First-principles data

Crystal, Space group, System, Theory, Result
ferroelectric LN, -, Cd(Nb) center, r²SCAN, "distance between Cd and its nearest neighbor O in the -2 charge state 2.15 Å; off-center distance of the Cd dopant, charge state -2 0.03 Å; distance between Cd and its nearest neighbor O in the -3 charge state 2.16 Å; off-center distance of the Cd dopant, charge state -3 0.01 Å"
zirconium orthosilicate (ZrSiO₄), I4₁/amd, Cd(Zr) center, r²SCAN, "distance between Cd and its nearest neighbor O in the 0 charge state 2.15 Å; off-center distance of the Cd dopant, charge state 0 0.23 Å; distance between Cd and its nearest neighbor O in the -1 charge state 2.21 Å; off-center distance of the Cd dopant, charge state -1 0.04 Å; distance between Cd and its nearest neighbor O in the -2 charge state 2.22 Å; off-center distance of the Cd dopant, charge state -2 0.00 Å"